r²SCAN gives AlBN2 (space group P3m1, no. 156) (under an applied pressure of 2.5 GPa) a volume of 8.1 Å³/atom.
r²SCAN gives GaYCaSi (space group Amm2, no. 38) a volume of 23.7 Å³/atom.